DFT results

r²SCAN predicts that Y5Ru2Zn (No. 140) has an electron occupation of the 4d subshell per yttrium atom of 2.0, an occupied Y 4d band centre relative to EF of -1.73 eV, an electron occupation of the 4d subshell per ruthenium atom of 7.6, an occupied Ru 4d band centre relative to EF of -1.92 eV, an electron occupation of the 3d subshell per zinc atom of 9.9 and an occupied Zn 3d band centre relative to EF of -7.06 eV.
r2SCAN+rVV10 predicts that K2AgPS4 (No. 2) has an electron occupation of the 3p subshell per potassium atom of 6.0, a centre of gravity of the occupied K 3p states with respect to the top of the valence band of -13.31 eV, an electron occupation of the 4d subshell per silver atom of 9.8, a centre of gravity of the occupied Ag 4d states with respect to the top of the valence band of -3.00 eV, an electron occupation of the 3p subshell per phosphorus atom of 2.8 and an electron occupation of the 3p subshell per sulfur atom of 4.8.
r2SCAN+rVV10 predicts that Ba3Sn2Bi3 (No. 12) has an electron occupation of the 6s subshell per bismuth atom of 1.9, an occupied Bi 6s band centre relative to EF of -10.59 eV, an electron occupation of the 6p subshell per bismuth atom of 4.0 and an occupied Bi 6p band centre relative to EF of -1.99 eV.
r²SCAN predicts that Y8FeAg2 (No. 12) has an electron occupation of the 4d subshell per yttrium atom of 2.1, an occupied Y 4d band centre relative to EF of -1.16 eV, an electron occupation of the 3d subshell per iron atom of 6.7, an occupied Fe 3d band centre relative to EF of -2.25 eV, an electron occupation of the 4d subshell per silver atom of 9.7 and an occupied Ag 4d band centre relative to EF of -5.19 eV.
r2SCAN+rVV10 predicts that BiAs3S6 (No. 11) has an electron occupation of the 3p subshell per sulfur atom of 4.5 and a centre of gravity of the occupied S 3p states with respect to the top of the valence band of -2.90 eV.
r²SCAN gives Cr3Ni12In (P4/mmm) an electron occupation of the 3d subshell per chromium atom of 5.1, an occupied Cr 3d band centre relative to EF of -2.45 eV, an electron occupation of the 3d subshell per nickel atom of 8.8, an occupied Ni 3d band centre relative to EF of -2.03 eV, an electron occupation of the 5s subshell per indium atom of 1.3 and an occupied In 5s band centre relative to EF of -6.83 eV.
r²SCAN predicts that CeCuOS (No. 129) has an electron occupation of the 2p subshell per oxygen atom of 4.7, a centre of gravity of the occupied O 2p states with respect to the top of the valence band of -4.92 eV, an electron occupation of the 3p subshell per sulfur atom of 4.9 and a centre of gravity of the occupied S 3p states with respect to the top of the valence band of -5.15 eV.
r²SCAN gives TiRuSb (No. 62) an electron occupation of the 3d subshell per titanium atom of 2.9, an occupied Ti 3d band centre relative to EF of -2.07 eV, an electron occupation of the 4d subshell per ruthenium atom of 7.6, an occupied Ru 4d band centre relative to EF of -2.69 eV, an electron occupation of the 5s subshell per antimony atom of 1.5 and an occupied Sb 5s band centre relative to EF of -10.81 eV.